{"formula": "a-InGaZnO4 model prepared by cooling at 270 K/ps", "case": "Ga atom (bonded to 5 O at 1.81 to 2.14 Å), defect-free, melt-quenched sample 5", "xc": "HSE06 on r2SCAN geometries", "remark": "such values missed their lab check; a learned potential made the glass", "⁷¹Ga quadrupole coupling C_Q (eQV_zz/h) [MHz]": -25.6}